ZnCoO₂ [Pmc2₁, No. 26]
functional: r2SCAN+U
crystal density: 5.45 g cm⁻³

Tc₄C [R3̄m, No. 166], (101̄1) facet
functional: r2SCAN meta-GGA
electron work function: 4.37 eV

Ga₂Se₅ [I4/m, No. 87], (110) facet
functional: r2SCAN+rVV10
VBM depth below vacuum: 5.75 eV

In₄Te₂S [Pnnm, No. 58]
functional: r2SCAN+rVV10
crystal density: 5.90 g cm⁻³
energy relative to competing phases: 39 meV atom⁻¹
E_coh: 3.08 eV atom⁻¹